First-principles data

At the r2SCAN level, Gd1 O1 P1 Rh1 in P4/nmm shows a magnetic moment of 0.0 μB per atom.